With r²SCAN, we obtain for ScMn6Sn6 in P6/mmm a nearest neighbours (Mn–Sn) of 2.75 Å and a nearest neighbours (Sc–Sn) of 3.01 Å.

Calculations on CsNaPbO3 in Cmcm, orthorhombic with r²SCAN yield a nearest neighbours (Pb–O) of 2.03 Å, a nearest neighbours (Na–O) of 2.29 Å and a nearest neighbours (Cs–O) of 3.05 Å.

With r²SCAN, we obtain for TiVCP in P-3m1, trigonal a nearest neighbours (V–C) of 2.08 Å, a nearest neighbours (Ti–C) of 2.14 Å and a nearest neighbours (V–P) of 2.42 Å.

Calculations on Ca2RuOsO6 in P21/m, monoclinic with r²SCAN yield a nearest neighbours (Os–O) of 1.97 Å, a nearest neighbours (Ru–O) of 1.98 Å and a nearest neighbours (Ca–O) of 2.30 Å.

With r²SCAN, we obtain for CePN3 in Cmcm, orthorhombic a nearest neighbours (P–N) of 1.60 Å and a nearest neighbours (Ce–N) of 2.30 Å.

Calculations on C11H12F2N4O3 in P21 with r2SCAN+rVV10 yield a nearest neighbours (H–O) of 0.99 Å, a nearest neighbours (H–N) of 1.01 Å, a nearest neighbours (C–H) of 1.08 Å, a nearest neighbours (C–N) of 1.32 Å, a nearest neighbours (C–F) of 1.34 Å and a nearest neighbours (C–C) of 1.36 Å.

With r2SCAN+U, we obtain for Ba2CeUO6 in C2/m, monoclinic a nearest neighbours (U–O) of 2.16 Å, a nearest neighbours (Ce–O) of 2.37 Å and a nearest neighbours (Ba–O) of 2.67 Å.

With r²SCAN, we obtain for Rh4Zn2GaGe in P4/mmm, tetragonal a nearest neighbours (Rh–Ge) of 2.58 Å, a nearest neighbours (Rh–Zn) of 2.58 Å and a nearest neighbours (Rh–Ga) of 2.60 Å.